Task: estimate the ωB97X-D3(BJ) result for the gas-phase ligand exchange WBr5 + Al(CH3)3 → W(CH3)Br4 + Al(CH3)2Br.
Answer: W-C distance (new bond in the first product) 2.09 Å, W-C Mayer bond order (new bond in the first product) 1.12, Hirshfeld charge on the W in the first product 0.44 e, Al-Br distance (new bond in the second product) 2.27 Å, Al-Br Mayer bond order (new bond in the second product) 1.12 and Hirshfeld charge on the Al in the second product 0.55 e

Task: estimate the ωB97X-D3(BJ) result for the W(CH3)4(NH2)2···NH3 precursor complex on the gas-phase protolysis pathway to W(CH3)3(NH2)3 + CH4 (singlet state).
Answer: W-C distance (bond that the reaction breaks) 2.23 Å, W-C Mayer bond order (bond that the reaction breaks) 0.96, H-N distance (bond that the reaction breaks) 1.01 Å, H-N Mayer bond order (bond that the reaction breaks) 0.95, W-N distance (bond that the reaction forms) 2.33 Å and W-N Mayer bond order (bond that the reaction forms) 0.49